With HSE06 on r2SCAN geometries, we obtain for a Zn atom (bonded to 4 O; to 5 O without the defect; 3.64 Å from the defect) at an O vacancy (charge +2; the missing O was bonded to 1 Ga and 3 Zn; nearest metals Zn at 2.0 Å, Zn at 2.3 Å, Zn at 2.5 Å, Ga at 3.2 Å and Ga at 3.2 Å) in amorphous Ga-Zn oxide (Ga:Zn = 1:1) (remark: such values missed their lab check; a learned potential made the glass; includes a lasting rearrangement of the glass) a quadrupole coupling C_Q of ⁶⁷Zn of 21.5 MHz. With LAK on r2SCAN geometries, we obtain for a Zn atom (bonded to 4 O at 1.90 to 2.04 Å) in a-In–Ga–Zn–O with cation ratio In:Ga:Zn = 2:1:1 (quenched structure 2, no defects) (remark: such values missed their lab check; a learned potential made the glass) a quadrupole coupling C_Q of ⁶⁷Zn of 18.5 MHz. With HSE06 on r2SCAN geometries, we obtain for a Zn atom (bonded to 4 O at 1.96 to 2.05 Å) (the higher in coupling of 2 such) in a-In–Ga–Zn–O with cation ratio In:Ga:Zn = 2:1:3 (quenched structure 2, no defects) (remark: such values missed their lab check; a learned potential made the glass) a quadrupole coupling C_Q of ⁶⁷Zn of 13.3 MHz. With HSE06 on r2SCAN geometries, we obtain for a Zn atom (bonded to 4 O; 3.40 Å from the defect) at an O vacancy (charge 0; the missing O was bonded to 1 In and 2 Ga; nearest metals Ga at 1.2 Å, In at 1.9 Å, Ga at 2.1 Å, Ga at 3.3 Å and Zn at 3.4 Å) in a-In–Ga–Zn–O with cation ratio In:Ga:Zn = 2:1:2 (remark: such values missed their lab check; a learned potential made the glass; it may ionize in a larger cell) a quadrupole coupling C_Q of ⁶⁷Zn of -24.3 MHz. With LAK on r2SCAN geometries, we obtain for a Zn atom (bonded to 4 O; 3.58 Å from the defect) at interstitial H (charge -1; as a hydroxyl; nearest metals Zn at 2.5 Å, Zn at 2.5 Å, Zn at 2.6 Å, Zn at 2.6 Å and In at 2.7 Å) in non-crystalline In-Zn oxide of metal composition In:Zn = 1:2 (remark: such values missed their lab check; a learned potential made the glass; it may ionize in a larger cell; metals trap two of the electrons, and in HSE06 such forms are almost never as stable as charge +1) a quadrupole coupling C_Q of ⁶⁷Zn of 21.0 MHz. Calculations on a Zn atom (bonded to 4 O at 1.92 to 2.09 Å) in amorphous InGaZnO4 of low density (5.53 g/cm³) (defect-free, quenched sample 3) with r²SCAN (remark: such values missed their lab check; a learned potential made the glass) yield a quadrupole coupling C_Q of ⁶⁷Zn of 22.8 MHz and a field-gradient asymmetry η of 0.49. Calculations on a Zn atom (bonded to 4 O at 1.87 to 2.14 Å) in a-In–Ga–Zn–O with cation ratio In:Ga:Zn = 1:3:6 (quenched structure 2, no defects) with LAK on r2SCAN geometries (remark: such values missed their lab check; a learned potential made the glass) yield a quadrupole coupling C_Q of ⁶⁷Zn of -31.3 MHz. Calculations on a Zn atom (bonded to 4 O; to 5 O without the defect; 3.02 Å from the defect) at an O vacancy holding one H (charge +1; as H on metal; the missing O was bonded to 4 Zn; nearest metals Zn at 2.0 Å, Zn at 2.0 Å, Zn at 2.0 Å, Zn at 3.0 Å and Zn at 3.4 Å) in amorphous In-Ga-Zn oxide (In:Ga:Zn = 1:1:4) with LAK on r2SCAN geometries (remark: such values missed their lab check; a learned potential made the glass) yield a quadrupole coupling C_Q of ⁶⁷Zn of -5.6 MHz.